First-principles data

| Compound | Symmetry | Case | observed | Theory | Result |
|---|---|---|---|---|---|
| BiAgSeTe | R$\bar{3}$m | - | - | MACE-MPA-0+D3(BJ) (machine-learned potential) | elastic constant C44 12.57 GPa; Poisson's ratio (Hill average) 0.359; longitudinal speed of sound in a polycrystal 2.584 km/s; transverse speed of sound in a polycrystal 1.212 km/s; elastic Debye temperature 133.5 K |
| Cd$_5$ZnSTe$_5$ | P3m1 | - | - | PET-OMat-S+D3(BJ) (machine-learned potential) | elastic constant C44 11.40 GPa; Poisson's ratio (Hill average) 0.358; longitudinal speed of sound in a polycrystal 3.290 km/s; transverse speed of sound in a polycrystal 1.545 km/s; elastic Debye temperature 163.2 K |
| TlPtBiO$_6$ | P312 | - | - | MACE-MPA-0 (machine-learned potential) | elastic constant C44 32.87 GPa; Poisson's ratio (Hill average) 0.308; longitudinal speed of sound in a polycrystal 3.812 km/s; transverse speed of sound in a polycrystal 2.008 km/s; elastic Debye temperature 277.2 K |
| Sn2GeSiO8 | I-4 | - | - | SevenNet-0 (machine-learned potential) | elastic constant C44 25.50 GPa; Poisson's ratio (Hill average) 0.389; longitudinal speed of sound in a polycrystal 6.205 km/s; transverse speed of sound in a polycrystal 2.647 km/s; elastic Debye temperature 407.1 K |
| CrIr$_2$Zn | P4/mmm | - | - | MACE-MPA-0 (machine-learned potential) | elastic constant C44 118.6 GPa; Poisson's ratio (Hill average) 0.306; longitudinal speed of sound in a polycrystal 5.174 km/s; transverse speed of sound in a polycrystal 2.734 km/s; elastic Debye temperature 380.4 K |
| Zr$_2$Sn | P6$_3$/mmc | with the lattice vectors of Ti$_2$Sn | - | r²SCAN | elastic constant C44 80.95 GPa; Poisson's ratio (Hill average) 0.310; longitudinal speed of sound in a polycrystal 6.325 km/s; transverse speed of sound in a polycrystal 3.321 km/s; elastic Debye temperature 420.8 K |
| BeO | Fm-3m | - | BeO (P63mc): Poisson's ratio = 0.26 (ceramic, 99.5% BeO) | r²SCAN | elastic constant C44 324.4 GPa; Poisson's ratio (Hill average) 0.252 |
| NbW$_2$Mo$_4$ | I4mm | - | - | PET-OMat-S (machine-learned potential) | elastic constant C44 94.73 GPa; Poisson's ratio (Hill average) 0.308; longitudinal speed of sound in a polycrystal 5.672 km/s; transverse speed of sound in a polycrystal 2.990 km/s; elastic Debye temperature 393.1 K |